aqueous conversion of [Hg(OH)(H2O)2]⁺ (distorted T-shaped, singlet) to [Hg(OH)(H2O)]⁺ (linear, singlet), water in the balanced reaction taken as liquid; r2SCAN-D4/SMD//B3LYP-D4 with no outer waters (remark: not checked against measurements); standard Gibbs free energy change at 25 °C: 4.0 kJ/mol
aqueous conversion of [Sn(C2H6O7P2)(H2O)3] (roughly square pyramidal, singlet, ligand bound by 2 phosphoryl O, protonated at alcohol O and phosphoryl O ×2) to [Sn(C2H6O7P2)(H2O)2] (seesaw, singlet, ligand bound by 2 phosphoryl O, protonated at alcohol O and phosphoryl O ×2), balanced by liquid water; ligand, in any protonation state: 1-hydroxyethane-1,1-diphosphonate; PBE0-D3(BJ)/SMD//B3LYP-D4 with no outer waters (remark: not checked against measurements); standard Gibbs free energy change at 25 °C: -9.6 kJ/mol